- bare NiAl(110), F atom (bonded to Al of the surface) of reacted SF4 (split into S (on Al and Ni), 2 × F (on Al and Ni) and 2 × F (on Al)), coverage 1.08 per nm²: RPBE ΔSCF on r2SCAN+rVV10 geometries (remark: its lab check passed, but had no case like this; other products may be lower) F 1s binding energy (referenced to the Fermi level, calibrated to one measured line) 684.04 eV
- hydroxylated MgO(111), with 13.1 bridging OH per nm², F atom (in C2F3O2; bonded to C; accepting an H bond from O; one of 3 alike) of the adsorbed product of the step OH* + CF3COOH → O2CCF3* + H2O, coverage 1.09 per nm²: HSE06 ΔSCF on r2SCAN+rVV10 geometries (remark: its lab check passed, but had no case like this; the product may have lower forms) F 1s core ionization energy (relative to the vacuum level of the surface with no adsorbate, calibrated using one experimental peak) 691.83 eV